Within PBEsol on r2SCAN+rVV10 geometries, a ferroelectric Pca2_1 ZrO$_{2}$(001) film sandwiched between W(110) electrodes under short-circuit conditions (8 cation planes thick, bcc W strained to fit the film, abrupt single-domain model, polarization counted from cubic fluorite, with 1/2 H added for each outermost cation at its top interface, polarized toward the top interface) (remark: not checked against measurements; includes any change in the interface's reconstruction) is found to have an energy change from the stoichiometric interface (relative to H2 at 0 K, uncorrected) of -0.70 eV per H added. Within RPBE on r2SCAN+rVV10 geometries, (001)-oriented polar orthorhombic Hf$_{0.5}$Zr$_{0.5}$O$_{2}$ (space group Pca2_1) between short-circuited oxygen-terminated RuO$_{2}$(100) electrodes (8 cation planes thick, ordered alloy, rutile RuO2 strained to fit the film, abrupt single-domain model, polarization counted from cubic fluorite, with 1/2 H added for each outermost cation at its top interface, polarized away from the top interface) (remark: not checked against measurements; an energy is sensitive to spin; the reference film became distorted at an interface; includes any change in the interface's reconstruction) is found to have an energy change from the stoichiometric interface (relative to H2 at 0 K, uncorrected) of -0.96 eV per H added.